{"formula": "LiAg₃Cl₄(100) slab", "sg": "#12", "case": "6.4 Å film", "xc": "PET-OMat-S+D3(BJ) (machine-learned potential)", "surface energy σ [J/m^2]": 0.49}
{"formula": "HfZrN₂(110) slab", "sg": "#123", "case": "6.9 Å film", "xc": "GGA-PBE", "surface energy σ [J/m^2]": 1.40}
{"formula": "AlNbO₄(010) slab", "sg": "#30", "case": "9.2 Å film", "xc": "r²SCAN", "remark": "doubtful: it includes the strain energy of another functional's geometry", "surface energy σ [J/m^2]": 2.00}
{"formula": "PdCo₂Si₆(101̄1) slab", "sg": "#164", "case": "9.3 Å film", "xc": "MACE-MPA-0 (machine-learned potential)", "surface energy σ [J/m^2]": 1.21}